First-principles data

TaNbN$_2$(11-20) (No. 187) (5.9 Å film) was studied in LDA, where its work function equals 3.85 eV. Within PBE, Bi$_{Te}$ in ReTe$_2$ (No. 205) (6.25% Bi) is found to have a density of states within about 0.4 eV of the Fermi level of 1.066 states/eV per atom. Within WC, rutile MnF$_2$ (remark: not the ground state) is found to have a theoretical band gap of 0.76 eV. In experiments on MnF2 (P42/mnm), the band gap is 9.0 eV (rutile). beta1-NiZn(110) (5.8 Å film) was studied in PBEsol (remark: doubtful: it includes the strain energy of another functional's geometry), where its surface energy equals 1.89 J/m². Within LDA, a two-dimensional crystal of VSnS$_3$Se (No. 11) (1 layer) is found to have a density of states within about 0.2 eV of the Fermi level of 0.533 states/eV per atom, a spin polarisation near the Fermi level of 12.52 % and a largest spin moment on one atom of 0.408 μB. Sb$_2$S$_2$Te (No. 12) was studied in LDA, where its highest zone-centre vibration of the computed cell equals 253.7 cm⁻¹. CdSb(010) (No. 61) (8.3 Å film) was studied in PBEsol, where its surface energy equals 0.39 J/m². V$_{Hf}^{×}$ (site 2 of 2) in Hf$_3$ZrO$_8$ (No. 25) (24-atom cell) was studied in PBE, where its theoretical widest gap near the Fermi level equals 3.600 eV and its theoretical gap between filled and empty levels equals 0.000 eV. Al$_2$PAs (No. 156) was studied in SCAN, where its volume equals 21.6 Å³ per atom. A two-dimensional crystal of TaHfSe$_4$ (No. 10) (1 layer) was studied in LDA (remark: doubtful: it includes the strain energy of another functional's geometry), where its formation energy equals -0.98 eV per atom. Mg$_{Zn}^{×}$ in MgZnO$_2$ (No. 160) (28-atom cell) was studied in PBEsol, where its theoretical widest gap near the Fermi level equals 1.842 eV and its theoretical gap between filled and empty levels equals 1.842 eV. Measurements on Mg0.5Zn0.5O (alloy) find a band gap of 4.5 eV (film). A (100)-oriented surface of naumannite (Ag$_2$Se) (4.5 Å film) was studied in TPSS, where its ionization energy equals 5.45 eV. Within PBEsol, ScGaO$_3$ (No. 161) is found to have a static dielectric constant of 18.1. A two-dimensional crystal of MoSSe (No. 164) (5 layers) was studied in vdW-DF-cx (remark: doubtful), where its ionization energy equals 5.30 eV. Within PBEsol, the (100) surface of β-Ga2O3 (C2/m) (6.0 Å film) is found to have an ionization energy of 7.10 eV. Within PBEsol, Pb3GeSi8 (Cm) is found to have a density of 5.216 g/cm³, a mean distance to the nearest neighbour of 2.435 Å, a lattice constant a of 15.16 Å, a lattice constant b of 4.070 Å, a lattice constant c of 9.855 Å and a β of the conventional cell of 105.9 °. Within HSE06@PBE, GaAlPAs(11-20) (No. 156) (5.9 Å film) is found to have a theoretical band gap of 1.71 eV. Within PBE, NaCu4S3O (P3m1) is found to have a density of states within about 0.4 eV of the Fermi level of 0.291 states/eV per atom. NiAs-type CrSb(11-20) (4.0 Å film) was studied in LDA, where its density of states within about 0.4 eV of the Fermi level equals 0.533 states/eV per atom, its spin polarisation near the Fermi level equals 61.63 % and its largest spin moment on one atom equals 3.605 μB. Within PBEsol, LiGaSSe (No. 31) is found to have a volume of 21.7 Å³ per atom. Within PBEsol, Na$_3$Ba$_3$BiP$_2$ (No. 174) is found to have a longitudinal speed of sound in a polycrystal of 3.576 km/s, a transverse speed of sound in a polycrystal of 2.089 km/s and an elastic Debye temperature of 221.3 K. Within PET-OMAD-S (machine-learned potential), NiAs-type ZrTe(10-10) (12.8 Å film) is found to have a surface energy of 0.75 J/m². wurtzite ZnO was studied in LDA (remark: doubtful: it includes the strain energy of another functional's geometry), where its formation energy equals -1.69 eV per atom. As measured, ZnO (P63mc) has a formation enthalpy of -348 kJ/mol (298 K). Within r2SCAN, the (110) surface of Heusler LiPd2Ge (Fm-3m) (6.4 Å film) is found to have a work function of 3.98 eV. Within PBEsol, TiNiSi$_2$(001) (No. 59) (9.7 Å film) is found to have a surface energy of 1.37 J/m². Within PBE, a two-dimensional crystal of HfNCl (No. 59) (1 layer) is found to have an ionization energy of 6.16 eV. Within PBEsol, CaPbF$_4$(010) (No. 11) (3.8 Å film) is found to have a surface energy of 0.25 J/m². Within PBE, H$_{i}^{×}$ in RbKH$_2$ (No. 166) (28-atom cell) is found to have a theoretical widest gap near the Fermi level of 2.255 eV and a theoretical gap between filled and empty levels of 0.548 eV. NiAl(10-11) (No. 191) (10.5 Å film) was studied in LDA, where its surface energy equals 2.60 J/m². Cs$_2$ZrCl$_6$ (No. 225) was studied in SCAN (remark: doubtful: it includes the strain energy of another functional's geometry), where its formation energy equals -2.33 eV per atom. Experiment gives Cs2ZrCl6 (Fm-3m) a formation enthalpy of -1992 kJ/mol (298 K). Within rev-vdW-DF2, Mo$_4$SSe$_4$Te$_3$ (No. 6) is found to have a volume of 22.0 Å³ per atom. tetragonal WO$_3$(100) (No. 130) (5.2 Å film) was studied in r²SCAN+rVV10, where its surface energy equals 1.07 J/m².